1. ordered Sn0.5Ge0.5Se0.25Te0.75 (space group Cm, No. 8), -0.8% uniaxial deformation along [001]: AM05 (remark: doubtful) mean electron effective mass 0.27 electron masses
2. Be1 Lu2 P2 S1 (space group P-6m2, No. 187): rSCAN mean electron effective mass 0.57 electron masses